PBEsol on r²SCAN+rVV10 geometries run on short-circuited WN(0001)/Pca2_1-HfO2(111)/WN(0001) heterostructure with each electrode terminated by its W plane, 6 cation layers, mismatch taken up by straining the NiAs-type WN, abrupt interfaces, no domain walls, P = 0 taken at cubic fluorite (remark: the same calculation in r2SCAN+rVV10 missed its lab check; the electrode is strained by up to 5.0%; includes any change in the interface's bonding) finished: n-type Schottky barrier for P away from the electrode relative to P toward it = -0.66 eV
TASK on r²SCAN+rVV10 geometries run on W/o-Hf0.5Zr0.5O2/W stack in short circuit ((001)-oriented Pca2_1 film, (110)-oriented metal), 8 cation planes thick, ordered alloy, bcc W strained to fit the film, abrupt single-domain model, polarization counted from cubic fluorite, with 1/2 O removed and 1/2 N added for each outermost cation at its top interface, at the top electrode (remark: the same calculation in r2SCAN+rVV10 missed its lab check; includes any change in the interface's bonding) finished: n-type Schottky barrier for P away from the electrode relative to P toward it = 0.47 eV